DFT results

Task: estimate the rev-vdW-DF2 result for the elementary step CH$_{3}$OH* + O* → CH$_{3}$O* + OH* on Mo(321) (remark: not checked against measurements).
Answer: ΔE$_{r}$ (each adsorbed species calculated separately) -0.95 eV

Q: What does optB88-vdW//rev-vdW-DF2 give for the dissociation step O$_{2}$(a) → 2 O(a) over Rh(111) with an adlayer of 6.0 CO per nm² (1.01 nm² cell) (remark: not checked against measurements)?
A: The ΔE$_{r}$ (each adsorbed species calculated separately) is -2.28 eV.

Task: estimate the r²SCAN+rVV10//rev-vdW-DF2 result for splitting of chemisorbed SiH$_{3}$Cl into adsorbed SiH$_{2}$Cl and a hydrogen adatom on Si-terminated TaSi$_{2}$(10-12) (remark: not checked against measurements).
Answer: ΔE$_{r}$ (each adsorbed species calculated separately) -0.50 eV

Task: estimate the RPBE//r²SCAN+rVV10 result for the etch step *RuO3 + *Cl → RuO3Cl(g) (the Ru is an adatom, and takes Cl from the terrace) on (0001) surface of ruthenium carrying 4.0 Cl per nm² on the terrace (1.01 nm² cell) (remark: not checked against measurements; the product is barely a minimum).
Answer: reaction energy with the products still adsorbed 0.84 eV

Task: estimate the r²SCAN+rVV10 result for the reaction [C4H10O3P]* + Mo(CO)6 → [C4H10O3P]Mo(CO)5* + CO at a full inhibitor layer of butylphosphonic acid (bound by BuPO3H2 + OH* → PC4H10O3* + H2O; 5.4 per nm²) on OH-terminated amorphous Al$_{2}$O$_{3}$ (7.2 OH nm⁻²) (1.11 nm² cell) (remark: not checked against measurements; one patch of a glass that a learned potential made; the reference layer relaxed to a lower form; the slab has a lower form).
Answer: reaction energy from the separated reactants to the separated products 1.42 eV

Q: What does HSE06-D3(BJ)//r²SCAN+rVV10 give for the reaction GaCl3(g) → GaCl2* + Cl* (dissociative adsorption) at two neighbouring top atoms (bare Si and bare Si) on otherwise H-covered Si(111) (1.15 nm² cell) (remark: not checked against measurements)?
A: The reaction energy ΔE, separated reactants → product is -3.24 eV.

Task: estimate the HSE06-D3(BJ)//r²SCAN+rVV10 result for the reaction [C4H9O3P]H* + RuO4 → [C4H9O3P]ORuO2(OH)* at a full inhibitor layer of butylphosphonic acid (bound by BuPO3H2 + OH* → PC4H10O3* + H2O; 3.4 per nm²) on OH-terminated amorphous SiO$_{2}$ (4.1 OH nm⁻²) (1.45 nm² cell) (remark: not checked against measurements; one patch of a glass that a learned potential made; the slab has a lower form).
Answer: ΔE$_{rxn}$ (separated reactants → adsorbed products) -2.01 eV

Task: estimate the RPBE//rev-vdW-DF2 result for the reaction Ru(tmm)(CO)* → Ru(CO)* + tmm* on Ru/Si-terminated CsCl-type RuSi(110) (tmm: trimethylenemethane) (remark: this method puts whole depositions too far uphill).
Answer: ΔE$_{r}$ (each adsorbed species calculated separately) 0.78 eV

Task: estimate the RPBE//rev-vdW-DF2 result for CH$_{2}$NH* → CH$_{2}$N* + H* on Al/Sc-terminated Al$_{3}$Sc(111) (remark: not checked against measurements).
Answer: ΔE$_{r}$ (each adsorbed species calculated separately) 0.11 eV

Task: estimate the r²SCAN+rVV10//rev-vdW-DF2 result for the reaction SiH2Cl* → SiH2* + Cl* on W(110) (remark: not checked against measurements).
Answer: ΔE$_{r}$ (each adsorbed species calculated separately) -0.89 eV

Q: What does r²SCAN+rVV10//rev-vdW-DF2 give for the reaction Ta(NH3)Cp(CO)2* → Ta(NH3)Cp(CO)* + CO* on N-terminated ε-TaN(10-11) (remark: this method puts whole depositions too far uphill; a bond is so stretched that an adsorbate may be little more than its pieces; a pose with a barely broken bond is lower)?
A: The ΔE$_{r}$ (each adsorbed species calculated separately) is -0.46 eV.

Task: estimate the rev-vdW-DF2 on r²SCAN+rVV10 geometries result for the reaction La-O + HF → La-F + H-O of one molecule with one La-O bond in amorphous La2O3 (at one 2.46 Å bond picked as typical, with the attacked La bonded to 7 O, and the leaving O to 4 La at angles of 104°, 106° and 135° to the bond) (remark: the same calculation in r2SCAN+rVV10 missed its lab check on reaction energies; a learned potential made the glass; other bonds change too; the search is unsure in glasses with a metal; the molecule falls apart with no barrier).
Answer: reaction energy ΔE referenced to the isolated molecule and the bare glass, negative if favorable -1.40 eV

Q: What does r²SCAN+rVV10//rev-vdW-DF2 give for the reaction SiH3F* → SiH2F* + H* on Si-terminated Mo3Si(110) (remark: not checked against measurements)?
A: The ΔE$_{r}$ (each adsorbed species calculated separately) is 0.41 eV.

Q: What does r²SCAN+rVV10//rev-vdW-DF2 give for the reaction Al(iPr-amd)Cl2* → AlCl2* + iPr-amd* on Al/Ni-terminated NiAl(110) (iPr-amd: N,N'-diisopropylacetamidinate) (remark: this method puts whole depositions too far uphill)?
A: The ΔE$_{r}$ (each adsorbed species calculated separately) is 0.09 eV.

Q: What does r²SCAN+rVV10 give for the reaction Si-H + HBr → Si-Br + H2 of one molecule with one Si-H bond in amorphous hydrogenated silicon carbonitride (a-SiCN:H) containing 39 at.% hydrogen (Si$_{36}$N$_{22}$C$_{28}$H$_{54}$ model) (at one 1.5 Å bond picked for a low transition state, with the attacked Si bonded to 1 H, 2 N and 1 C, and the leaving H to 1 Si) (remark: this method missed its lab check on reaction energies; the glass is a bond-switching model)?
A: The reaction energy (relative to the gas-phase molecule and pristine glass, by-product in the gas phase, negative if exothermic) is -1.08 eV.

Q: What does optB88-vdW//rev-vdW-DF2 give for CH$_{2}$* → CH* + H* on the Mo/Si-terminated (110) surface of tetragonal MoSi$_{2}$ (remark: not checked against measurements)?
A: The ΔE$_{r}$ (each adsorbed species calculated separately) is -0.54 eV.